Compound, Space group, Theory, Result
Sc2InAl2, "P4/mbm, tetragonal", DFT-r2SCAN, states at the Fermi level per eV per atom of its element (Sc 3d) 0.47; states at the Fermi level per eV per atom of its element (In 5s) 0.018; states at the Fermi level per eV per atom of its element (In 5p) 0.11; states at the Fermi level per eV per atom of its element (Al 3p) 0.20
C26H36N2O2, P-1, r2SCAN+rVV10, bulk over shear modulus 1.81; longitudinal sound speed 4.10 km/s; transverse sound speed 2.31 km/s; mean sound speed 2.57 km/s; Debye temperature 387 K; minimum lattice thermal conductivity 1.2 W/(m K)
Sc12Cu6Sn, "Im-3, cubic", DFT-r2SCAN, absorption of a small sphere in water (400 to 700 nm) 24 μm²/μm³; absorption of a small sphere in water (700 to 1350 nm) 5.3 μm²/μm³
Mg4AgZn, "I422, tetragonal", DFT-r2SCAN, states at the Fermi level per eV per atom of its element (Ag 4d) 0.029; states at the Fermi level per eV per atom of its element (Zn 3d) 0.005
Hf4In2CP, "P-3m1, trigonal", DFT-r2SCAN, states at the Fermi level 0.38 per eV per atom
La2Cd2AsPO2, "P4mm, tetragonal", DFT-r2SCAN, energy of formation -2.00 eV per atom
YRuSn, P-62m, DFT-r2SCAN, mean Bader basin volume (Y) 15.2 Å³; mean Bader basin volume (Ru) 24.5 Å³; mean Bader basin volume (Sn) 23.1 Å³
HfRu4Sn3, I4/mmm, DFT-HSE06, calculated band gap with spin-orbit coupling 0.00 eV
Rb(N2)(N3), "Pmmn, orthorhombic", r2SCAN+rVV10 shifted to the HSE06 gap, onset of direct absorption at 1 per μm 4.49 eV; calculated onset above band gap 0.06 eV; onset of direct absorption at 10 per μm 4.83 eV; direct absorption at 589 nm 0.00 per μm; efficiency of an ideal solar cell 0.5 μm thick by direct absorption 0.0 %
NaPbO(AsO4), "C2/c, monoclinic", DFT-r2SCAN, energy above hull 10 meV/atom; cohesive energy 4.04 eV/atom; density 5.84 g/cm³; formation energy with spin-orbit coupling -1.381 eV/atom
SrAuIn, "P-62m, hexagonal", DFT-r2SCAN, interband ε2 (3 eV) 6.8; interband ε2 (5 eV) 5.2
DyFe2Ge2, "I4/mmm, tetragonal", DFT-r2SCAN, nearest neighbours (Fe–Ge) 2.45 Å; nearest neighbours (Dy–Ge) 3.03 Å